Compound & System & Functional & Remark & Core-level Y 3d5/2 binding energy (from the vacuum level of the adsorbate-free surface, calibrated to one measured line) [eV] \\
\hline
bixbyite Y2O3 exposing an adsorbate-free (111) plane & surface Y atom (bonded to 5 O, and to O of the adsorbate; 0.8 Å below the adsorbate-free surface's top heavy atom) beside reacted hexafluoroacetylacetone (enol) (split into C5HF6O2 (on Y) and H (on O)), adsorption density 0.52 nm⁻² & r2SCAN ΔSCF on r2SCAN+rVV10 geometries & its lab check passed, but had no case like this; its calibration, in a metal, may not carry over; other products may be lower; less sure for a transition metal in a compound & 161.22 \\